[GGA-PBEsol] Co4Zn9 intermetallic (I-43m): mean linear thermal expansion at 300 K in the full quasi-harmonic approximation by PBEsol = 16.0 10⁻⁶/K, share of the positive part of the expansion at 300 K that modes with a negative Grüneisen parameter cancel, by PBEsol = 0.00 %
[GGA-PBEsol] calcite-type lutetium borate: mean linear thermal expansion at 300 K in the full quasi-harmonic approximation by PBEsol = 3.6 10⁻⁶/K, share of the positive part of the expansion at 300 K that modes with a negative Grüneisen parameter cancel, by PBEsol = 18 %, lowest thermal expansion in any direction at 300 K by PBEsol = -1.0 10⁻⁶/K, highest thermal expansion in any direction at 300 K by PBEsol = 12.6 10⁻⁶/K [observed: linear thermal expansion coefficient = 13 10⁻⁶/K (calcite, along c)]